Simulation summary

Compound & Space group & System & Method & Energy relative to the unstrained cell [meV/atom] & Mean in-plane stress, positive in tension [GPa] \\
\hline
Co2Al3 & P-3m1 & -2% biaxial strain in the (11-20) plane & MACE-MPA-0 (machine-learned potential) & 10.12 & -6.155 \\